TaWSe3S (space group Pm), +0.75% biaxial strain in the (001) plane by rVV10 → softest optical mode frequency at q = 0 (negative if unstable) 62.16 1/cm
Ta5Pd2 (space group I4/mmm), +0.8% biaxial strain in the (001) plane by EAM (force field) → softest optical mode frequency at q = 0 (negative if unstable) 60.95 1/cm